First-principles data

According to RPBE, a single Cu adatom on fcc Co(111) has a distance to the nearest Co atom (at its lowest site) of 2.43 Å, a height above the clean surface's outermost atom (at its lowest site) of 1.94 Å, a Bader charge (at its lowest site) of 0.01 e, a magnitude of its Hirshfeld spin moment (at its lowest site) of 0.08 μB and an energy in the hcp hollow less that in the fcc hollow of -0.025 eV.